rSCAN run on Mg2GeSiN4 (Pc), neutral Mg vacancy (site 1 of 2), 32-atom cell finished: net spin magnetization integrated over the cell = 2 μB, maximum local spin moment = 0.354 μB
GGA-PBEsol run on FeSi-type OsSi (#198), neutral Si_Os defect, 32-atom cell (remark: doubtful: the moment doesn't fit the electron count, so bands are partly filled on this k-mesh) finished: computed largest eigenvalue gap in the neighborhood of the Fermi level = 0.257 eV, computed energy separation between the highest filled and lowest empty states = 0.000 eV [experiment: undoped OsSi (cubic FeSi type, P213): band gap 0.34 eV (300 K)]
GGA-PBEsol run on ZrTiO4 (#51) finished: average volume per atom = 12.7 Å³ per atom
r²SCAN+D4 run on Sb2SeTe2 (#160), ultrathin sheet, 2 layers (remark: doubtful) finished: ionization potential = 5.36 eV
GGA-PBE run on Ge2AsP, ultrathin sheet finished: computed largest eigenvalue gap in the neighborhood of the Fermi level = 1.520 eV, computed energy separation between the highest filled and lowest empty states = 1.520 eV
PBE+D3(BJ) run on 1T-NbS2, P_S defect, under +1% of biaxial strain in the (0001) plane, 1 in 18 finished: unit cell dimension a = 3.350 angstrom, unit-cell edge length c = 5.665 angstrom, avg. dopant–NN distance (3 neighbors) = 2.477 angstrom, relative change in mean atomic volume = -0.719 %
r²SCAN run on (010)-oriented CaZrSi2 surface (#38), 8.2 Å film (remark: doubtful: it includes the strain energy of another functional's geometry) finished: E_surf = 1.61 J/m²
r²SCAN run on MgPt2In3 (R3m) finished: electronic density of states near the Fermi level (within about 0.4 eV) = 0.358 states/eV per atom
GGA-PBEsol run on TiMoSi2 (Imm2), (100) surface, 6.2 Å film finished: average nearest-neighbor distance = 2.495 angstrom, slab thickness between the outermost nuclei = 4.537 angstrom, min. internuclear distance = 2.463 angstrom
GGA-PBEsol run on (100)-oriented β-Sn surface (#141), 5.9 Å film (remark: doubtful: it includes the strain energy of another functional's geometry) finished: E_surf = 0.43 J/m² [experiment: Sn (I41/amd): mean surface energy 0.673 J/m² (at melting point, in vacuum, zero creep)]
GGA-PBEsol run on Re18SeN5 (R3), far pair (remark: doubtful) finished: pair interaction energy (negative = attractive) = -0.029 eV
GGA-PBEsol run on calcite-type GaBO3 (#167), neutral Vac_B defect, 40-atom cell, from the pure elements finished: defect formation enthalpy ΔHf = 10.55 eV
GGA-PBEsol run on (11-20)-oriented Rb2LiFeF6 surface (#164), 9.1 Å film finished: computed bandgap energy = 0.70 eV
PET-OMat-S (machine-learned potential) run on InGaAl3As5 (R3m), Zn substituting for In, 1 in 4 finished: substitutional energy = 0.03 eV
GGA-PBEsol run on (110)-oriented CaSO4 surface (#216), 6.0 Å film finished: ionization potential = 7.33 eV
PBE+D3(BJ) run on SbOBr (#129), neutral Vac_Br defect, 24-atom cell finished: average displacement of first-nearest-neighbor atoms away from the defect site = 0.008 angstrom, maximum host-atom displacement = 0.048 angstrom